First-principles data

Calculations on Ba$_{3}$Sr$_{3}$Ta$_{2}$N$_{6}$ (space group Pm, No. 6) with SG4 (remark: doubtful: it includes the strain energy of another functional's geometry) yield an energy of mixing from Sr3TaN3 and Ba3TaN3 in the Cmcm structure of 17.74 meV/atom.